- ThTc2 (P63/mmc): r2SCAN percent expansion of the a axis for 1% volume expansion 0.26, linear strain along c (%) per 1% increase in volume 0.48
- cubic Mg3B7O13Br: r2SCAN E_f -2.69 eV atom⁻¹
- CaLa2S2F4 (I4/mmm, no. 139), evaluated at temperature T = 600 K: r2SCAN frequency at which the normalised accumulated lattice thermal conductivity reaches 50% 67 cm^-1, frequency at which the normalised accumulated lattice thermal conductivity reaches 90% 193 cm^-1
- La4FeOS6 (Cm, no. 8): r2SCAN phonon free energy Fph(50 K) 34 meV per atom, phonon free energy Fph(100 K) 30 meV per atom, phonon free energy Fph(200 K) 11 meV per atom, phonon free energy Fph(298 K) -18 meV per atom, phonon free energy Fph(600 K) -150 meV per atom, phonon free energy Fph(1000 K) -384 meV per atom
- jarandolite (CaB3O4(OH)3): r2SCAN highest longitudinal-optic (LO) polar mode frequency 3709 cm^-1
- NaAuTe (P63/mmc, no. 194), n-type conduction: r2SCAN + SOC (remark: The undoped crystal's own electrons and holes change the coefficient by 10 μV/K or more up to 10¹⁹ per cm³ at 300 K, up to 10²⁰ at 600 K and up to 10²⁰ at 900 K, and the second set's often at heavier doping and lower temperature too. Those values hang on the overlap, and on giving electrons and holes the same relaxation time. r2SCAN can close a real gap) Seebeck coefficient α for a doping density of 1e+18/cm³ at 600 K -41 μV/K, Seebeck coefficient α for a doping density of 1e+19/cm³ at 600 K -48 μV/K, Seebeck coefficient α for a doping density of 1e+20/cm³ at 600 K -62 μV/K
- CaAs2 (P21/m, no. 11): r2SCAN (remark: may be too low, without LO-TO splitting) max. phonon frequency 263 cm^-1
- HgBeTe2 (P-4m2, no. 115): r2SCAN no 3.069, refractive index for polarisation parallel to the c-axis 3.134
- C2H18N8O8P2 (P-1, no. 2), valence-band holes: HSE06 + SOC Seebeck coefficient α for a doping density of 1e+18/cm³ at 900 K 746 μV/K, Seebeck coefficient α for a doping density of 1e+19/cm³ at 900 K 548 μV/K, Seebeck coefficient α for a doping density of 1e+20/cm³ at 900 K 349 μV/K, Seebeck coefficient α for a doping density of 1e+21/cm³ at 900 K 147 μV/K
- EuSnF7 (P21, no. 4): r2SCAN specific heat capacity at constant volume cV (T = 298 K) 0.472 J/(g K)
- SmBi2O4I (P4/mmm, no. 123): r2SCAN (remark: 4f levels left out) distance to the convex hull 0.0 meV per atom, ρ 8.31 g/cm3, formation energy with SOC -1.974 eV atom⁻¹
- NdTeF (P4/nmm): r2SCAN average second-order on-site IFC of Nd atoms 118 N/m, average second-order on-site IFC of Te atoms 102 N/m, average second-order on-site IFC of F atoms 58 N/m
- Ba4BiAsO (I4mm, no. 107), evaluated at temperature T = 300 K: r2SCAN+rVV10 cubic-to-harmonic force ratio in percent at classical thermal displacements 19, percentage of the inverse lifetime of heat-carrying phonons due to four-phonon collisions 18, off-diagonal contribution to lattice thermal conductivity in percent 16
- LaB3O6 (P21/c, no. 14): r2SCAN total (electronic + ionic) dielectric constant 14.0
- Sr3Al2SnO9 (P-3m1, no. 164): r2SCAN Sr-projected mean phonon frequency 124 cm^-1, Al-projected mean phonon frequency 355 cm^-1, Sn-projected mean phonon frequency 215 cm^-1, O-projected mean phonon frequency 380 cm^-1
- Ga2TeSe2 (I41md, no. 109), evaluated at temperature T = 600 K: r2SCAN+rVV10 a-axis κph within one 100 nm crystallite 0.96 W/(m K), κL along b in a single 100 nm grain 0.96 W/(m K), intragrain lattice thermal conductivity along c for a grain size of 100 nm 0.82 W/(m K)
- LaTe2 (Pma2, no. 28): PBEsol + SOC TCR at room temperature 0.34 % per K, volume resistivity at 77 K 10 μΩ·cm, resistivity of a 8 nm nanowire along the most favorable of the three axes at room temperature 59 μΩ·cm, current-weighted carrier mean free path ℓ (300 K) 10 nm, Drude scattering time τ at room temperature 5.5 fs, electronic heat conductivity λe at room temperature by the Wiedemann–Franz–Lorenz law 17 W/(m K)
- BaAl4O7 (Pmn21): r2SCAN frequency of the most intense IR-active phonon 877 cm^-1, band strength A of the most intense IR absorption 1079 km/mol, combined IR intensity of all vibrational modes 7383 km/mol, highest longitudinal-optic (LO) polar mode frequency 979 cm^-1
- Gd2O3 (Ia-3, no. 206): HSE06 ε∞ 3.73, optical refractive index 1.93, optical anisotropy Δn 0.000, below-gap reflectance 0.101, electronic polarizability 8.95 Å³ per formula unit [observed: electronic permittivity = 4.4 (square of refractive index), refractive index = 1.82 (at 5000 nm)]
- pyrochlore Er2V2O7: HSE06 ε∞ 5.50, optical refractive index 2.35, optical anisotropy Δn 0.000, below-gap reflectance 0.162, electronic polarizability 17.6 Å³ per formula unit
- CuIn5S8 (F-43m, no. 216): r2SCAN highest longitudinal-optic (LO) polar mode frequency 327 cm^-1
- Ba2YGaS5 (P-1), electrons: r2SCAN + SOC (PF/τ)_max (300 K) 3.8 ×10¹⁰ W/(m K² s), (PF/τ)_max (600 K) 10 ×10¹⁰ W/(m K² s), (PF/τ)_max (900 K) 17 ×10¹⁰ W/(m K² s)
- wurtzite ZnSe: r2SCAN pressure derivative of the highest mode frequency 5.8 cm-1/GPa, Gruneisen parameter of the highest phonon mode 1.75, min. Grüneisen γ (modes ≥ 50 cm-1) -1.4, bulk modulus B 65 GPa [observed: ZnSe (F-43m): bulk modulus = 61.8 GPa]
- ZnVSF5 (P-1, no. 2): r2SCAN+U phonon free energy Fph(50 K) 50 meV per atom, phonon free energy Fph(100 K) 47 meV per atom, phonon free energy Fph(200 K) 33 meV per atom, phonon free energy Fph(298 K) 10 meV per atom, phonon free energy Fph(600 K) -100 meV per atom, phonon free energy Fph(1000 K) -303 meV per atom
- Bi2CuIrO8 (Cmmm, no. 65), evaluated at temperature T = 600 K: r2SCAN (remark: metallic, and in good metals electrons carry most of the heat; the lattice part leaves out scattering by electrons, so may be too high) a-axis κph within one 100 nm crystallite 2.7 W/(m K), κL along b in a single 100 nm grain 2.8 W/(m K), intragrain lattice thermal conductivity along c for a grain size of 100 nm 2.4 W/(m K)
- (O2)SnF5 (C2, no. 5): r2SCAN+rVV10 spontaneous polarization Ps 17.5 μC cm⁻², upper bound on the polarization switching barrier 9.3 meV per atom, upper bound on the polar well depth 9.3 meV per atom, ideal polarisation reversal field (upper limit) 10.5 MV/cm, total-energy difference E(nonpolar reference) − E(polar) 9.3 meV per atom
- BaAs2F8 (C2/m, no. 12), valence-band holes: HSE06 + SOC Seebeck coefficient α for a doping density of 1e+18/cm³ at 900 K 812 μV/K, Seebeck coefficient α for a doping density of 1e+19/cm³ at 900 K 614 μV/K, Seebeck coefficient α for a doping density of 1e+20/cm³ at 900 K 415 μV/K, Seebeck coefficient α for a doping density of 1e+21/cm³ at 900 K 218 μV/K
- ZnWO4 (C2/c, no. 15): r2SCAN+rVV10 Zn-projected mean phonon frequency 175 cm^-1, W-projected mean phonon frequency 196 cm^-1, O-projected mean phonon frequency 484 cm^-1
- InSbS (C2/m): r2SCAN+rVV10 one-dimensional rms displacement of In atoms at 298 K 0.133 Å, one-dimensional rms displacement of Sb atoms at 298 K 0.138 Å, one-dimensional rms displacement of S atoms at 298 K 0.132 Å
- BaAs2P (C2/m, no. 12): r2SCAN + SOC (remark: The undoped crystal's own electrons and holes change the coefficient by 10 μV/K or more up to 10¹⁸ per cm³ at 600 K and up to 10¹⁹ at 900 K, and the second set's often at heavier doping and lower temperature too. Those values, of which some even have their sign reversed, hang on the gap, and on giving electrons and holes the same relaxation time. r2SCAN usually makes a gap too narrow. HSE06 gives these bands a gap of 0.91 eV) intrinsic conductivity per unit relaxation time (σ/τ) at room temperature 1.1e-05 ×10¹⁸ per Ω m s, intrinsic conductivity per unit relaxation time (σ/τ) at T = 600 K 0.013 ×10¹⁸ per Ω m s, intrinsic conductivity per unit relaxation time (σ/τ) at T = 900 K 0.18 ×10¹⁸ per Ω m s
- LaMnOSe2 (C2/m, no. 12), evaluated at temperature T = 600 K: r2SCAN median phonon mean free path for heat conduction 7.4 nm, median group velocity vg of the heat carriers 2.2 km s⁻¹, median relaxation time of heat-carrying phonons 3.2 ps
- La3Ni2O6 (I4/mmm, no. 139): r2SCAN+U percent expansion of the a axis for 1% volume expansion 0.28, linear strain along c (%) per 1% increase in volume 0.45